At the DFT-HSE06 level, CuHg₂InSe₄ (No. 121) (temperature: 300) shows a 4-phonon scattering normalised by total scattering for heat-transporting modes at 300 K (phonon Boltzmann equation, HSE06 hybrid DFT) of 33.0 % and a phonon mean free path at 50% cumulative lattice thermal conductivity at 300 K (BTE, HSE06) of 37.9 nm.

According to DFT-HSE06, Li₄Fe(As₃O₉)₂·4H₂O (No. 2) (temperature: 300) has a 4-phonon scattering normalised by total scattering for heat-transporting modes at 300 K (phonon Boltzmann equation, HSE06 hybrid DFT) of 20.9 % and a phonon mean free path at 50% cumulative lattice thermal conductivity at 300 K (BTE, HSE06) of 10.5 nm.

According to DFT-HSE06, Mg₂VO₃ (No. 164) (temperature: 300) has a 4-phonon scattering normalised by total scattering for heat-transporting modes at 300 K (phonon Boltzmann equation, HSE06 hybrid DFT) of 7.1 % and a phonon mean free path at 50% cumulative lattice thermal conductivity at 300 K (BTE, HSE06) of 25.8 nm.